Simulation summary

| formula | case | theory | remark | shortest bond from adsorbate W to surface W [Å] |
|---|---|---|---|---|
| adsorbed WCl₅ on bare W(110) | non-dissociative adsorption, θ = 0.88 nm⁻² | rev-vdW-DF2 | at best metastable, as a reacted form is lower in r2SCAN+rVV10 | 2.61 |